[r²SCAN+rVV10 with HSE06 band edges] Fm3̄m Ag (111) deposited on I4̄2d CaGeN₂ (101) (remark: this method failed a lab check: a barrier's change between two metals on one substrate): electron barrier = 2.78 eV, hole barrier = 1.23 eV
[r²SCAN+rVV10 with HSE06 band edges] P63/mmc Mg(10-10) on P21/m Zn3Mo2O9(001) (remark: this method failed a lab check: a barrier's change between two metals on one substrate): electron barrier = 0.875 eV, hole barrier = 3.53 eV
[r²SCAN+rVV10 with HSE06 band edges] I4/mmm ZrAl₃ (001) deposited on I4mm BaSrTi₂O₆ (110) [perovskite (100)] (remark: this method failed a lab check: a barrier's change between two metals on one substrate): electron barrier = 0.150 eV, hole barrier = 3.16 eV
[r²SCAN+rVV10 with HSE06 band edges] P6₃/mmc C (0001) deposited on P2₁/c LaVO₄ (011) (remark: this method failed a lab check: a barrier's change between two metals on one substrate): electron barrier = 1.72 eV, hole barrier = 3.39 eV
[r²SCAN+rVV10 with HSE06 band edges] P63/mmc Cr2AlC(0001) on F-43m GaP(111)B (remark: this method failed a lab check: a barrier's change between two metals on one substrate): electron barrier = 1.09 eV, hole barrier = 1.12 eV
[r²SCAN+rVV10 with HSE06 band edges] CaO (001) covered by Mo (110): electron barrier = 2.21 eV
[r²SCAN with HSE06 band edges] TiN/AlGaAs₂ (001) (remark: this method failed a lab check: a barrier's change between two contacts on one III–V crystal; this method failed a lab check: a barrier's change between two nitrides or other such compounds on Si or Ge): electron barrier = 1.10 eV, hole barrier = 0.638 eV
[r²SCAN+rVV10 with HSE06 band edges] Fm3̄m Al (110) deposited on R3̄m NaInS₂ (101̄4) (remark: this method failed a lab check: a barrier's change between two metals on one substrate): electron barrier = 0.183 eV, hole barrier = 2.62 eV
[r²SCAN+rVV10 with HSE06 band edges] Ta₂O₅ (111) covered by Cr (110): electron barrier = 0.733 eV
[r²SCAN with HSE06 band edges] Ta/BAs (001) (remark: this method failed a lab check: a barrier's change between two contacts on one III–V crystal; this method failed a lab check: a barrier's change between two nitrides or other such compounds on Si or Ge): electron barrier = 0.682 eV, hole barrier = 1.08 eV
[r²SCAN+rVV10 with HSE06 band edges] Sr-terminated SrHfO₃ (010) covered by Ta (110): electron barrier = 1.23 eV
[r²SCAN+rVV10 with HSE06 band edges] Au (100)/monolayer WSSe (Se side down) junction (remark: this method failed a lab check: a barrier's change between two contacts, against spectra): electron barrier = 1.14 eV, hole barrier = 0.790 eV